Crystal  Space group  Method  Result
Ag2ZnSiTe3S  No. 8  r²SCAN  formation energy per atom -0.3 eV/atom
FeB2O4  No. 15  HSE  calculated smallest direct band-gap energy E_g,dir 3.65 eV; density 4.18 g/cm3; energy above the convex hull of competing phases 32 meV/atom